Simulation summary

PET-OMat-S (machine-learned potential) run on monoclinic Ca₂Rh₂Sb (C2/c, #15), (100) slab, 14.4 Å film finished: surface energy per unit area = 1.00 J/m^2
HSE run on tetragonal Fe₄CoPt₂Ni (P4mm, #99), (110) slab, 3.8 Å film (remark: doubtful: it includes the strain energy of another functional's geometry) finished: surface energy per unit area = 2.10 J/m^2
HSE12s+SOC run on tetragonal SrCa₂Au (P4mm, #99), (110) slab, 5.3 Å film (remark: doubtful: it includes the strain energy of another functional's geometry) finished: surface energy per unit area = 0.45 J/m^2
HSE03 run on orthorhombic sodium ozonide (Imm2, #44), (010) slab, 13.5 Å film (remark: doubtful: it includes the strain energy of another functional's geometry) finished: surface energy per unit area = 0.53 J/m^2
LDA run on rhombohedral KBiTe₂ (R-3m, #166), (10-10) slab, 6.5 Å film (remark: doubtful: it includes the strain energy of another functional's geometry) finished: surface energy per unit area = 0.58 J/m^2
r²SCAN run on rhombohedral Ni₃Cu (R-3m, #166), (11-20) slab, 3.7 Å film (remark: doubtful: it includes the strain energy of another functional's geometry) finished: surface energy per unit area = 2.26 J/m^2
GGA-PBEsol run on La3Ag4Sn2Ge2 (C2/m), (110) surface, 19.4 Å film finished: surface energy per unit area = 1.15 J/m^2
GGA-PBEsol run on monoclinic CsI₄ (P2₁/c, #14), (001) slab, 10.2 Å film finished: surface energy per unit area = 0.07 J/m^2